Ga<sub>6</sub>AlAs<sub>4</sub>Sb<sub>3</sub> [P1], Ga<sub>Sb</sub><sup>0</sup> (site 3 of 3), calculated in a cell of 28 atoms by DFT-LDA -> calculated energy gap between occupied and unoccupied states 0.000 eV
Pd<sub>2</sub>Te<sub>2</sub>SeS [P2<sub>1</sub>] by r2SCAN meta-GGA -> calculated energy gap between occupied and unoccupied states 0.056 eV
Sn<sub>4</sub>Ge<sub>9</sub>Si<sub>3</sub> [P1], In<sub>Ge</sub> (site 7 of 9), on 1 of 18 sublattice sites by PBEsol+D3(BJ) -> calculated energy gap between occupied and unoccupied states 0.000 eV
CdZn2STe2 [C222], neutral Te-on-Cd antisite, 24-atom cell by HSE06 hybrid DFT -> calculated energy gap between occupied and unoccupied states 0.128 eV
Tl<sub>2</sub>AlF<sub>5</sub> [Cmcm], Cd<sub>Tl</sub>, on 1 of 8 sublattice sites by RS-DDH -> calculated energy gap between occupied and unoccupied states 3.300 eV, cell spin magnetic moment 1 μB, highest spin magnetic moment among all atomic sites 0.252 μB
chalcopyrite MgSiP<sub>2</sub> [I-42d], Ni<sub>Mg</sub>, on 1 of 8 sublattice sites by r2SCAN meta-GGA -> calculated energy gap between occupied and unoccupied states 0.268 eV
β-CuCNS [P6<sub>3</sub>mc], Re<sub>Cu</sub>, on 1 of 8 sublattice sites by MS-B86bl -> calculated energy gap between occupied and unoccupied states 0.645 eV
stannite Cu<sub>2</sub>HgGeTe<sub>4</sub>, Tl<sub>Hg</sub>, on 1 of 4 sublattice sites by HSE06 hybrid DFT -> calculated energy gap between occupied and unoccupied states 0.000 eV